According to r2SCAN+rVV10, the (010) surface plane of LiO8 in P2/m, #10 (top layer 2 O, then 2 O and LiO2 and, on the other side, top layer 2 O, then LiO2) has a mean tensile surface stress τ (in-plane average) of 0.0 N/m.
According to r2SCAN+rVV10, the (110) surface of Te in C2/m (ending in Te over Te and Te and, on the other side, ending in Te over Te) has a mean tensile surface stress τ (in-plane average) of 0.1 N/m.